Simulation summary

| Crystal | Symmetry | System | Method | Result |
|---|---|---|---|---|
| LaMnPdSb<sub>2</sub> | P4/nmm | - | PBEsol+DMFT | largest paramagnetic-state d-shell local moment at long times 3.292 μ_B; largest unscreened (instantaneous) d-shell local moment 3.472 μ_B |
| MoRuIrO<sub>6</sub> | P-3m1 | P = 4 GPa | PBEsol+DMFT | largest paramagnetic-state d-shell local moment at long times 1.843 μ_B; largest unscreened (instantaneous) d-shell local moment 2.177 μ_B |
| Na2TiFCl4 | P4/mmm | - | PBEsol+DMFT | largest paramagnetic-state d-shell local moment at long times 0.981 μ_B; largest unscreened (instantaneous) d-shell local moment 1.329 μ_B |
| Co<sub>2</sub>Ga<sub>3</sub> | P-3m1 | - | PBEsol+DMFT | largest paramagnetic-state d-shell local moment at long times 0.221 μ_B; largest unscreened (instantaneous) d-shell local moment 1.384 μ_B; mass enhancement m*/m 1.413 |
| MoS<sub>3</sub> | Cmcm | - | PBEsol+DMFT | largest paramagnetic-state d-shell local moment at long times 0.076 μ_B; largest unscreened (instantaneous) d-shell local moment 1.754 μ_B; mass enhancement m*/m 1.051 |
| delta-Al<sub>3</sub>Ni<sub>2</sub> | - | - | PBEsol+DMFT | largest paramagnetic-state d-shell local moment at long times 0.020 μ_B; largest unscreened (instantaneous) d-shell local moment 0.937 μ_B; mass enhancement m*/m 1.101 |
| Mn<sub>3</sub>Ir<sub>4</sub>Ga | Pmmm | (001) plane strained biaxially by -0.8% | PBEsol+DMFT | largest paramagnetic-state d-shell local moment at long times 2.795 μ_B; largest unscreened (instantaneous) d-shell local moment 3.162 μ_B |
| Co<sub>5</sub>B<sub>2</sub> | C2/c | - | PBEsol+DMFT | largest paramagnetic-state d-shell local moment at long times 0.514 μ_B; largest unscreened (instantaneous) d-shell local moment 1.517 μ_B; mass enhancement m*/m 1.802 |